Simulation summary

Formula, Symmetry, Theory, Result
MgScHfS4, "Imma, #74", r²SCAN, spectral reflectance R(λ) at 450 nm 20 %; spectral reflectance R(λ) at 550 nm 15 %; spectral reflectance R(λ) at 633 nm 11 %; spectral reflectance R(λ) at 650 nm 11 %
W2Si, "I4/mcm, #140", r²SCAN, mean net atomic charge of W from Bader analysis 0.35 e; mean net atomic charge of Si from Bader analysis -0.69 e
Y3HfGa12, "P4/mmm, #123", r²SCAN, interband ε_2 at 0.5 eV 137; interband ε_2 at 0.75 eV 48; interband ε_2 at 1 eV 28; interband ε_2 at 1.25 eV 25; interband ε_2 at 1.5 eV 34; interband ε_2 at 2 eV 29
FeIr3, P4/mmm, r²SCAN, electric field gradient V_zz at Fe -1.46 ×10²¹ V/m²; iron electric field gradient (EFG) asymmetry parameter 0.00
Cs2GeSe3, "C2/m, #12", r2SCAN+rVV10, effective mass of holes in the b direction 1.4 m0; effective hole mass along a direction tilted 17° from the normal to the a–b plane 2.3 m0; hole mass 17° off the a-axis 3.6 m0
KAc2I7, Cmmm, r2SCAN+rVV10, average Bader volume of K 28.5 Å^3; average Bader volume of Ac 26.4 Å^3; average Bader volume of I 55.7 Å^3
RhIrGa2, "P4/mmm, #123", r²SCAN, shortest Ir–Ga distance 2.61 Å; shortest Rh–Ga distance 2.61 Å
Cs4RhO5, "I4, #79", r²SCAN, bulk modulus K 27 GPa
Ba2PdAu3Sb4, P-4m2, r2SCAN+rVV10, unscreened Drude ħω_p 3.87 eV; minimum unscreened plasma energy over polarizations 2.54 eV; lowest plasmon excitation energy 11.52 eV; α_s (opaque sample) 45 %; light transmittance τ_v of a 10 nm layer 32 %; hyperbolic bandwidth 0.00 eV
Ni4GeB, "C2/c, #15", r²SCAN, hyperbolic bandwidth 0.00 eV; interband ε_2 averaged over 800–2500 nm 39
La6Pt3Ag, "P21/m, #11", r²SCAN, μ_0M 0.013 T; spin polarisation at the Fermi level 1 %
CrNi3Pt4, "I4/mmm, #139", r²SCAN, modulus of rigidity 99.4 GPa; elastic modulus (E) 258 GPa; Poisson's coefficient ν 0.30; ρ_calc 15.6 g/cm3; K 214 GPa; Ranganathan–Ostoja-Starzewski anisotropy index 0.47